formula	space group	case	functional	remark	result
gaseous AlH2I	-	partial pressure 10 Pa in 100 Pa of N$_{2}$	unimolecular rate theory on ωB97M(2)//PBE0-D3(BJ)	the same calculation in ωB97M-V missed its lab check on main-group rates	log10(k$_{tot}$/s⁻¹) for one-step unimolecular decomposition at 100 °C -25.4; log10(k$_{tot}$/s⁻¹) for one-step unimolecular decomposition at 200 °C -17.7; log10(k$_{tot}$/s⁻¹) for one-step unimolecular decomposition at 300 °C -12.7; log10(k$_{tot}$/s⁻¹) for one-step unimolecular decomposition at 400 °C -9.2
α-cristobalite SiO2(101) with 4.9 single silanols per nm²	-	adsorbed product of the step O-MoOCl3* + H → O-MoOCl2* + HCl (earlier: MoOCl4 binds at O-H and loses Cl as HCl), coverage 0.61 per nm²	r2SCAN on r2SCAN+rVV10 geometries	the product may have lower forms	change in vacuum level on adsorption (after minus before) 0.41 eV
hydroxylated m-ZrO$_{2}$($\bar{1}$11) with 4.5 bridging OH/nm²	-	reaction O-[C4H12NSi]* + Ru(EtCp)2 → O-Ru(EtCp)* + [C4H12NSi]EtCp* (Ru(EtCp)2 = bis(ethylcyclopentadienyl)ruthenium) at a full inhibitor layer of bis(dimethylamino)dimethylsilane (bound by SiMe2(NMe2)2 + H* → SiC4H12N* + C2H7N; 2.3 per nm²), less one molecule per cell,, A = 1.33 nm², P = 10 Pa	transition-state theory on rev-vdW-DF2//r2SCAN+rVV10	not checked against measurements; from a constrained structure, not a true saddle; the final products' energy is unknown; with estimated vibrations	log10 of the net rate per site in s⁻¹ at 150 °C, ignoring competing reactions -69.6; log10 of the net rate per site in s⁻¹ at 250 °C, ignoring competing reactions -56.7; log10 of the net rate per site in s⁻¹ at 350 °C, ignoring competing reactions -47.8
a-InGaZnO (In:Ga:Zn = 5:1:3)	-	In atom (neighbours O at 2.07, 2.16, 2.19, 2.27 and 2.32 Å; nearest metal Zn at 2.94 Å; 1.99 Å from the defect) at an O vacancy (charge +1; the missing O was bonded to 4 In; nearest metals In at 2.0 Å, In at 2.0 Å, In at 2.3 Å, In at 3.6 Å and In at 3.7 Å)	DFT (r2SCAN)	not checked against measurements; a learned potential made the glass; it may ionize in a larger cell; this method's Ga and In couplings were 30 to 70% too small in two measured radicals; the isotropic part lacks core polarization; this form is never the stable one in HSE06	isotropic hyperfine constant A$_{iso}$ of ¹¹⁵In 1203 MHz; ¹¹⁵In hyperfine coupling tensor principal component (smallest in magnitude) 1166 MHz; principal value of A(¹¹⁵In) with the second-largest magnitude 1169 MHz; largest-magnitude principal value of the ¹¹⁵In hyperfine tensor 1273 MHz
reaction PH$_{2}$(NH$_{2}$)(g) + e⁻ → PH(NH$_{2}$)⁻(g) + H(g)	-	-	PBE0-D3(BJ)//ωB97X-D3(BJ)	not checked against measurements	E$_{th}$ (thermochemical, 0 K) 2.59 eV
hawleyite (CdS)	-	Na substituting for Cd	DFT (r2SCAN)	-	nearest-neighbour Na–S distance, charge state +1 2.55 Å; Na dopant offset from the lattice site at q = +1 0.69 Å; nearest-neighbour Na–S distance, charge state 0 2.60 Å; Na dopant offset from the lattice site at q = 0 0.04 Å
ScZn$_{12}$	I4/mmm	r2SCAN-relaxed structure	hybrid DFT (HSE06)	-	G/A (ballistic) across (001) 0.605 ×10¹⁵ S/m²; G/A (ballistic) across (100) 0.387 ×10¹⁵ S/m²; G/A (ballistic) across (110) 0.407 ×10¹⁵ S/m²; G/A (ballistic) across (101) 0.559 ×10¹⁵ S/m²; G/A (ballistic) across (111) 0.531 ×10¹⁵ S/m²
free-standing rs-MgO(100) (bulk space group Fm-3m, thickness of 8 cation layers)	-	2×2 surface unit cell, area 35 Å², H$_{2}$O adsorbed on both sides, 4 on each	LDA on r2SCAN+rVV10 geometries	not checked against measurements	energy relative to the bulk rock salt (Fm-3m) phase and free H2O at 0 K -134.1 meV per cation
gas-phase ion-pair formation e⁻ + (SiMeCl2)2 → SiMeCl2⁺ + SiMeCl2⁻ + e⁻	-	parent molecule: 1,1,2,2-tetrachloro-1,2-dimethyldisilane	CCSD(T)//ωB97X-D3(BJ)	not checked against measurements	E$_{th}$ (thermochemical, 0 K) 8.47 eV
amorphous In-Zn mixed oxide with a molar In-to-Zn ratio of 1:1	-	In atom (with a share of the trapped electrons; neighbours O at 2.16, 2.17 and 2.17 Å; nearest metal In at 2.93 Å; 3.91 Å from the defect) at interstitial H (charge -1; as a hydroxyl; nearest metals Zn at 2.5 Å, Zn at 2.5 Å, Zn at 2.6 Å, In at 2.6 Å and In at 2.6 Å)	HSE06 on r2SCAN geometries	such values missed their lab check, which had only other elements; a learned potential made the glass; metals trap two of the electrons, and in HSE06 such forms are almost never as stable as charge +1	C_Q (e²qQ/h) of ¹¹⁵In -361 MHz; asymmetry parameter of the nuclear quadrupole interaction 0.21
clean (111) surface of copper	-	surface Cu atom (bonded to 9 Cu, and to N of the adsorbate; 0.2 Å above the adsorbate-free surface's top heavy atom) beside intact adsorbed NMe3, adsorption density 1.14 nm⁻²	PBEsol ΔSCF on r2SCAN+rVV10 geometries	its lab check passed, but had no case like this	Cu 2p3/2 core-electron binding energy (CEBE) from E$_{F}$ on a scale anchored to one measured line 932.43 eV; Cu 2p3/2 core-level shift with respect to the substrate line -0.38 eV
the gas-phase reaction ZnFCl → ZnCl + F	-	-	ωB97M-V//PBE0-D3(BJ) in PySCF	-	bond dissociation enthalpy, ΔH_298 498.2 kJ mol⁻¹
diamond (C)	-	P in an interstitial position	r2SCAN with HSE06 band edges	a lower state may be missing; a further charge may be stable	most positive stable charge state 1 e; lower limit of the stable charge states -1 e
a-HfO$_{2}$ with a surface OH coverage of 6.7 per nm²	-	reaction O-H* + Ru(EtCp)(NC4H4) → O-Ru(EtCp)* + pyrrole (Ru(EtCp)(NC4H4) = (ethylcyclopentadienyl)(pyrrolyl)ruthenium), A = 1.19 nm², P = 10 Pa	transition-state theory on optB88-vdW//r2SCAN+rVV10	not checked against measurements; one patch of a glass that a learned potential made	Arrhenius activation energy for desorption of the gaseous product at 250 °C 0.64 eV; log10 k$_{des}$ (k$_{des}$ in s⁻¹) for the gaseous product at 250 °C 11.2
the aqueous reaction HF + SiF2(OH)(OSiF3) → SiF4 + SiF2(OH)2	-	undissociated molecules at 1 mol/L in pure water, no explicit solvent	LC-ωPBE-D3(BJ)/SMD//B3LYP-D4	checked against only a few measurements; the continuum hydrates HF too weakly	ΔG at 25 °C -19.1 kJ mol⁻¹
V_O defect in amorphous In-Ga-Zn oxide, In/Ga/Zn = 3/2/1	-	mean over samples, Fermi level at the conduction band minimum, against ½O$_{2}$	DD-PBE0	a learned potential made the glass; not checked against measurements	ΔE$_{f}$(min) + ΔE$_{m}$(long-range) for charge state +2 4.09 eV
Cu$_{2}$O(100) with 5.6 bridging OH/nm² (model of native copper oxide)	-	reaction Hf(NMe2)4 → Hf(NMe2)3* + NMe2* (Hf(NMe2)4 = tetrakis(dimethylamido)hafnium) at a full inhibitor layer of bis(dimethylamino)dimethylsilane (bound by SiMe2(NMe2)2 + H* → SiC4H12N* + C2H7N; 1.4 per nm²), less one molecule per cell,, supercell area of 1.43 nm²	rev-vdW-DF2//r2SCAN+rVV10	not checked against measurements; in the adsorbed product the ligand only bridges to the surface	reaction energy from the separated reactants to the adsorbed products -1.08 eV
a-InGaZnO (In:Ga:Zn = 1:3:6)	-	O atom (bonded to 2 Ga and 1 Zn; 3.94 Å from the defect) at an O vacancy holding two H (charge 0; as two H on metals; the missing O was bonded to 1 In, 1 Ga and 1 Zn; nearest metals Ga at 2.2 Å, Zn at 2.2 Å, In at 2.3 Å, Zn at 3.3 Å and Zn at 3.5 Å)	HSE06 on r2SCAN geometries	such values missed their lab check; a learned potential made the glass	C_Q (e²qQ/h) of ¹⁷O 5.97 MHz
polar orthorhombic (Pca21) Hf$_{0.5}$Zr$_{0.5}$O$_{2}$ with La on 6.25% of the cation sites and Ta on 6.25% of the cation sites	-	(001) growth plane, 0% biaxial strain, disorder represented by a single quasi-random Hf$_{14}$Zr$_{14}$La$_{2}$Ta$_{2}$O$_{64}$ supercell	DFT-PBEsol	not checked against measurements	lattice parameter a 5.263 Å; cell parameter b 5.072 Å; unit-cell edge c 5.092 Å
bare ruthenium(0001)	-	reaction Ru(tmm)(CO)3 → C7H5O3Ru* + H* (by C-H scission; Ru(tmm)(CO)3 = tricarbonyl(trimethylenemethane)ruthenium) at a full inhibitor layer of pentanenitrile (bound by BuCN → C5H8N* + ½ H2; 2.5 per nm²), less one molecule per cell,, A = 1.57 nm², P = 10 Pa	transition-state theory on rev-vdW-DF2//r2SCAN+rVV10	not checked against measurements; assumes that the H is carried off; with estimated vibrations	log10 of the net rate per site in s⁻¹ at 150 °C, ignoring competing reactions 4.2; log10 of the net rate per site in s⁻¹ at 250 °C, ignoring competing reactions 4.2; log10 of the net rate per site in s⁻¹ at 350 °C, ignoring competing reactions 4.1
wurtzite GaN with Zn on 8.33% of the cation sites and O on 8.33% of the anion sites	-	stress-free, one quasi-random Ga44Zn4N44O4 cell, single domain	hybrid DFT (HSE06)	not checked against measurements	stiffness tensor element c$_{11}$ 347 GPa; stiffness tensor element c$_{12}$ 131 GPa; stiffness tensor element c$_{13}$ 97 GPa; stiffness tensor element c$_{33}$ 380 GPa; stiffness tensor element c$_{44}$ 93 GPa
HCl adsorbed on Si(100)-(2×1) with one NH$_{2}$ and one H per dimer, all NH$_{2}$ on the same side of the row	-	non-dissociative adsorption, θ = 0.85 nm⁻²	r2SCAN+rVV10	at best metastable, as a reacted form is lower in r2SCAN+rVV10	net QTAIM charge of the adsorbate -0.03 e; vacuum-level change caused by the adsorbate 0.22 eV
H-terminated Si(001)-(2×1)	-	reaction BCl3(g) + H* → BCl2* + HCl(g) (exchange with a surface group; the two bonds swap partners) at a surface Ge atom next to Ge, surface supercell of 2.36 nm²	ωB97M-V//r2SCAN+rVV10 with a CCSD(T) cluster correction	not checked against measurements	activation barrier relative to the adsorbed state 1.61 eV; saddle-point energy relative to the separated reactants 1.30 eV; reverse barrier height with respect to the products in their adsorbed state 1.04 eV; E$_{a}$,overall incl. desorption (largest energy increase from any state to a later one) 1.61 eV
an isolated pair of neutral Al and Te atoms	-	lowest electronic state found, relative to the separate atoms	scalar-relativistic PBE0	not checked against measurements	interaction energy at a separation of 1.8 Å 1.747 eV; interaction energy at a separation of 2 Å -1.651 eV; interaction energy at a separation of 2.2 Å -2.943 eV
CH$_{3}$I on CsCl-type RuSi(110) terminated by both Ru and Si	-	-	r2SCAN+rVV10//rev-vdW-DF2	the same calculation in rev-vdW-DF2 missed its lab check on binding energies	G$_{ads}$ (harmonic), 10 Pa, 200 °C 0.19 eV; G$_{ads}$ (harmonic), 10 Pa, 300 °C 0.42 eV; G$_{ads}$ (harmonic), 10 Pa, 400 °C 0.64 eV
amorphous In-Ga-Zn oxide (In:Ga:Zn = 4:2:3)	-	O atom (bonded to 1 In, 1 Ga and 1 Zn; 3.35 Å from the defect) at interstitial H (charge -1; as H on metal; nearest metals Zn at 1.6 Å, Zn at 2.0 Å, Ga at 2.5 Å, In at 3.2 Å and In at 3.2 Å)	HSE06 on r2SCAN geometries	such values missed their lab check; a learned potential made the glass; usually not the lowest form at this charge	C_Q (e²qQ/h) of ¹⁷O 6.03 MHz
aqueous conversion of [Zn(C3H6NO2)(H2O)4]⁺ (octahedral, singlet, ligand bound by 1 amine N and 1 carboxyl O) to [Zn(C3H6NO2)(H2O)3]⁺ (trigonal bipyramidal, singlet, ligand bound by 1 amine N and 1 carboxyl O)	-	balanced by liquid water; ligand, in any protonation state: L-alaninate	PBE0-D3(BJ)/SMD//B3LYP-D4 with no outer waters	not checked against measurements	standard-state Gibbs free energy change (25 °C) 1.9 kJ mol⁻¹
a 4-layer stack of MoS2 in AbA CaC AcA CaC stacking	-	sites lettered from the bottom, anions in capitals	optB86b-vdW	not checked against measurements	average electrostatic potential at the atoms of layer 2 relative to those of layer 1 (layers numbered from the bottom) 64.5 mV; average electrostatic potential at the atoms of layer 3 relative to those of layer 2 (layers numbered from the bottom) -0.1 mV; average electrostatic potential at the atoms of layer 4 relative to those of layer 3 (layers numbered from the bottom) -7.7 mV
single Mo adatom on a pseudomorphic Mo monolayer on Ta(110)	-	-	RPBE	not checked against measurements; the added element's arrangement is assumed	E$_{a}$ for hopping along the fast-diffusion direction 0.630 eV; exchange-mechanism migration barrier of the adatom at the surface 1.287 eV
the gas-phase dissociative electron attachment e⁻ + Si(SiMe3)F3 → Si(SiMe3)F2 + F⁻	-	-	B2GP-PLYP-D3(BJ)//ωB97X-D3(BJ)	not checked against measurements	E$_{th}$ (thermochemical, 0 K) 3.43 eV
SiO2 on Si(110) (model 2)	-	model's 3 Si atoms bonded to two O and two Si in the Si in a stack	PBEsol on HSE06 geometries	atoms' shifts narrowly missed their lab check; one small model of the interface; the frozen core made Si's shifts 12% too large in test molecules	mean Si 2p chemical shift (initial state) from the average binding energy in the bulk-like Si region 0.85 eV; minimum Si 2p binding energy shift without final-state screening, measured from the average line inside the silicon 0.81 eV; upper end of the range of initial-state Si 2p BE shifts from the mean line inside the Si 0.87 eV
NiSi	Pnma	Cl at a vacancy trap on the Ni sublattice, Cl coordinated by 5 Ni and 1 Si, one Si displaced from its site onto the Ni sublattice, vacancy formation energy included, Cl from HCl with H$_{2}$ as by-product, removed Ni referenced to elemental Ni	RPBE on rescaled r2SCAN geometries	not checked against measurements	solution energy without ZPE correction 5.64 eV; ΔE$_{sol}$ (with r2SCAN ZPE correction) 5.63 eV